A Ru atom (in C7H9Ru; bonded to 5 C, and to 3 Ru of the surface) of the adsorbed product of the step Ru(EtCp)2 → Ru(EtCp)* + EtCp* on adsorbate-free Ru (0001) facet (at a coverage of 0.99/nm²) was studied in PBEsol ΔSCF on r2SCAN+rVV10 geometries (remark: its lab check passed, but had no case like this; the product may have lower forms; less sure for a transition metal in a compound), where its Ru 3d5/2 BE (vs. EF, one-point calibration to experiment) equals 279.75 eV and its Ru 3d5/2 core-level shift with respect to the substrate line equals -0.24 eV.
Within r2SCAN molecular dynamics, the recoil ejection of F from the surface of Si0.5Ge0.5(100)-(2×1), with one H on each dimer atom, then modified (H replaced by F: 6.5 per nm²) (kick along the outward normal to the F atom, which has 1 F-Si bond to the surface and is outermost, 1.22 nm² cell at 0 K) (remark: not checked against measurements; may be off, as the trajectory didn't conserve energy well) is found to have an estimated kinetic energy of outward center-of-mass motion of escaped F₃Si for a recoil of 4.745 eV of 0.03 eV.
Within transition-state theory on RPBE with r2SCAN+rVV10's prefactor, a single Mg atom adsorbed on Ir(111) (remark: the same calculation in r2SCAN+rVV10 missed its lab check on barriers; only a scale, as the barrier is under 3 kT) is found to have a per-path rate constant for hopping in the lowest-barrier direction at 250 °C of 2.7e+11 s⁻¹ and a per-path rate constant for hopping in the lowest-barrier direction at 400 °C of 4.6e+11 s⁻¹.
The reaction AlMe2Cl → AlMeCl* + Me* (dissociative adsorption) on unpassivated Si(100) with a p(2×2) buckled-dimer reconstruction (1.18 nm² surface cell) was studied in r2SCAN+rVV10 (remark: its k-points omit Γ, so the gap may be too wide), where its E_HOMO (slab, vs. vacuum, before reaction) equals -5.35 eV and its lowest unoccupied energy level of the starting slab with respect to vacuum equals -4.90 eV.
Within ωB97M-V//r2SCAN+rVV10, the etch reaction InF3(s) + 2 THF(g) → InF3(THF)2(g) of bulk InF3 (space group R-3c) (remark: only r2SCAN+rVV10 has a lab check's verdict) is found to have an energy of the overall reaction per atom removed of 1.13 eV.
Within harmonic transition-state theory on RPBE//rev-vdW-DF2, the reaction CHCCHCC* → CHCCCC* + H* on Al/Ru-terminated RuAl(110) is found to have a 200 °C forward rate constant, log10(k/s⁻¹) of -1.1, a 300 °C forward rate constant, log10(k/s⁻¹) of 1.5, a 400 °C forward rate constant, log10(k/s⁻¹) of 3.3 and a log10 of the reverse rate constant in s⁻¹ at 300 °C, per site at unit coverages of 6.3.
Within r2SCAN+rVV10//rev-vdW-DF2, Al-terminated NiAl(100) slab carrying adsorbed Al(CH₃CH(CH₂)CH₃)F₂ (remark: the same calculation in rev-vdW-DF2 missed its lab check on binding energies) is found to have a Gibbs free energy change on adsorption (harmonic) at 200 °C and 10 Pa of -1.60 eV, a Gibbs free energy change on adsorption (harmonic) at 300 °C and 10 Pa of -1.32 eV and a Gibbs free energy change on adsorption (harmonic) at 400 °C and 10 Pa of -1.04 eV.
Mnᵢ diffusion in iridium monosilicide (IrSi) (space group Pnma) (lattice parameters b < a < c) was studied in r²SCAN, where its manganese Bader net charge in the minimum-energy state equals 0.50 e, its μ(Mn) in the lowest-energy state equals 2.57 Bohr magnetons, its ΔV_rel (ground state) equals 14.7 Å³, its nearest manganese-silicon separation in the lowest-energy state equals 2.26 Å and its nearest manganese-iridium separation in the lowest-energy state equals 2.50 Å.
Ge_Ga-Mn_Ga in wurtzite gallium mononitride (space group P6₃mc) (μ_tot(q = +2) = 3 μB, μ_tot(q = +1) = 4 μB) was studied in r²SCAN (remark: the pair isn't bound at some charges; this method missed its lab check), where its double donor level (+/2+) above Ev equals 0.38 eV and its double donor level (+/2+) below Ec equals 1.99 eV.
Within LAK on r2SCAN geometries, a Zn atom (bonded to 5 O; to 4 O without the defect; 2.52 Å from the defect) at interstitial H (charge +1; as a hydroxyl; nearest metals Zn at 2.4 Å, Zn at 2.5 Å, Zn at 2.5 Å, In at 2.6 Å and In at 3.0 Å) in amorphous multicomponent oxide with In, Ga and Zn cations in a mole ratio of 2:1:2 (remark: such values missed their lab check; a learned potential made the glass; includes a lasting rearrangement of the glass) is found to have a ⁶⁷Zn quadrupole coupling C_Q (eQV_zz/h) of -12.8 MHz.
a wurtzite Al₀.₆₇Sc₀.₃₃N(0001) thin-film capacitor with its top and bottom Mo(110) electrodes shorted together (8 cation planes thick, ordered alloy with zigzag chains of the rarer cation, bcc Mo strained to fit the film, single domain, with In in place of all the outermost cations at its top interface) was studied in PBEsol with a finer k-mesh on r2SCAN+rVV10 geometries (remark: not checked against measurements; an interface reacted), where its energy asymmetry between the polar states, E(Pup) − E(P_down) equals -0.44 J/m^2.
Within PBEsol (partly with r2SCAN force constants) + T-matrix, the O_N defect in cubic boron nitride (in the q = +1 charge state) (remark: not checked against measurements; the defect's scattering is probably a little low; a charged defect's resonance can depend on the cell's size) is found to have a lowest resonant phonon-scattering frequency, sharp or broad, from the scattering phase shifts of 18 THz.
Within LAK on r2SCAN geometries, Be-substituted GaAlAs₂ (P-4m2, 6.25% of Ga atoms replaced, dopant density 6.8×10²⁰ cm⁻³) (long-range-ordered alloy, regularly spaced neutral dopants, constrained to the pristine r2SCAN cell, no SO coupling) (remark: the same calculation in HSE06 missed its lab check) is found to have a Moss–Burstein shift from rigid-band doping of the pure host to the same hole concentration of 0.220 eV, an optical m* (undoped host, RBA, same hole density p) of 0.498 m0 and an unscreened plasma frequency ħω_p (rigid-band model of the undoped host, same hole density) of 1.38 eV.
The metal atom (of those within 4 Å) whose 1s level changes most at an O vacancy (charge +2) in amorphous In-Ga-O with In:Ga = 1:1 was studied in r2SCAN ΔSCF (remark: not checked against measurements; a learned potential made the glass; without the cell's charged background, about 0.2 eV higher per unit of positive charge; some sites include a lasting rearrangement of the glass), where its Ga 2p core-level shift (CLS) averaged over 11 Ga sites and referenced to the mean Ga binding energy in the defect-free film equals 0.11 eV, its minimum Ga 2p core-level shift (CLS) across 11 Ga sites, referenced to the mean Ga binding energy in the defect-free film equals -0.69 eV, its Ga 2p chemical shift with respect to the average Ga 2p binding energy in the defect-free film, highest of 11 sites where that atom is gallium equals 0.76 eV, its ΔEB(Ga 2p) relative to the Ga average in the defect-free film (mean of the 5 sites coordinated to 4 O) equals 0.43 eV and its ΔEB(Ga 2p) relative to the Ga average in the defect-free film (mean of the 6 sites coordinated to 5 O) equals -0.17 eV.
Within r²SCAN, Cᵢ diffusion in N₅Ta₄ (space group I4/m) (on the way C takes a site of N and pushes that atom out, at the highest saddle for diffusion in three dimensions, C next to 2 N) (remark: rough, from a coarse k-mesh) is found to have a relaxation volume ΔV_rel of 13.4 Å³.
adsorbed SiH₃SiH₂SiH₂ on Si-terminated NiSi₂(111) carrying 15.6 pre-adsorbed Ni per nm² (1.15 nm² surface supercell) was studied in rev-vdW-DF2 (remark: an adsorbate has partly split; an adsorbed state may be short-lived), where its net charge of the adsorbed species by Bader analysis equals 0.35 e, its Δφ on adsorption equals -0.11 eV and its highest adsorbate normal-mode frequency (harmonic approximation) equals 2129 cm-1.
Within HSE06, C_Al-Ca_Al in sapphire (aluminium oxide) (charge -1, spin 1/2, about C1 symmetry, nucleus: Al with 6 O at 1.80 to 2.10 Å, 3.16 Å from the atom with the most spin) (remark: the isotropic part lacks core polarization) is found to have a smallest-magnitude principal component of A(²⁷Al) of 13.3 MHz, a principal ²⁷Al hyperfine coupling of second-largest magnitude of 13.4 MHz and a largest-magnitude principal value of the ²⁷Al hyperfine tensor of 18.4 MHz.
HfCp(NMe2)3 adsorbed on bare Al(111) (coverage 0.91 per nm², intact) was studied in r2SCAN+rVV10 (remark: this method missed its lab check), where its Ead (negative values indicate attraction to the surface) equals -0.90 eV.
Within r2SCAN+rVV10//rev-vdW-DF2, SiHCl₃ on amidinate-precovered (1.3 iPr-amd nm⁻²) Si-terminated CoSi₂(111) (1.49 nm² cell, iPr-amd: N,N'-diisopropylacetamidinate) (remark: the same calculation in rev-vdW-DF2 missed its lab check on clean surfaces; the clean surface's cell may differ in width) is found to have a change in adsorbate binding energy from the clean surface (positive = weakened, negative = strengthened) of -0.02 eV.
Within r²SCAN, the recoil ejection of Ti(OH) from the surface of hydroxylated anatase TiO2(001), with 4.7 terminal OH per nm² (Ti(OH) with 4 Ti-O bonds to the surface given a translational kick straight out along the normal, its Ti starting 2.25 Å under the highest atom, in a 1.28 nm² cell at 0 K) (remark: not checked against measurements) is found to have an energy to remove a neutral Ti(OH) fragment to infinity without any relaxation of 17.20 eV.
Cu_6 on clean GaAs(110) (lowest total energy among the structures sampled, no cluster-surface reaction) was studied in r2SCAN+rVV10 (remark: this method missed its lab check; an atom lies within the surface; the intact adatom is only metastable; a larger cell may hold a lower, longer shape; rests on an intact structure that is metastable against reacting with the surface), where its −E_form per atom of the adsorbed cluster, relative to isolated adatoms (positive = stable) equals 0.70 eV.
The band of the O-H stretch of weakly hydrogen-bonded OH bonded to Si (the 2nd highest in wavenumber of 3 such; one mode per cell) at the reacting site after the step Zr-O-H* + HfCl4 → Zr-O-HfCl3* + HCl (earlier: ZrCl4 binds at O-H and loses Cl as HCl, then H2O replaces the grafted group's Cl with OH, releasing HCl (three times)) on hydroxylated α-cristobalite SiO₂(101) (single silanols, 4.9 OH/nm²) (1.6 nm² supercell) was studied in r2SCAN+rVV10 (remark: not checked against measurements; the product may have lower forms), where its per-cell infrared absorption intensity for light polarized normal to the surface equals 170 km/mol.
a Si vacancy near the Al₂O₃/4H-SiC(0001) interface (3.3 Å into the 4H-SiC from interface 1, the Si face, (0001), of 4H-SiC against Al2O3, at a site bonded to 4 C, Fermi level at the VBM of 4H-SiC, against Si) was studied in r²SCAN (remark: one site in one model; not checked against measurements), where its E_form(q = -1) equals 8.57 eV, its E_form(q = -2) equals 10.42 eV, its E_form(q = -3) equals 12.80 eV and its E_form(q = -4) equals 15.70 eV.
Within r²SCAN, V_Si near the interface of SiO₂ on strain-relaxed Si₀.₂₅Ge₀.₇₅(001) (a-SiO₂ side, 0.2 Å from interface 1, local coordination 2 O + 2 Si) (remark: one site in one model; shallow levels aren't counted) is found to have a charge state with the lowest formation energy at every Fermi level in the Si₀.₂₅Ge₀.₇₅ gap of 0.00 e.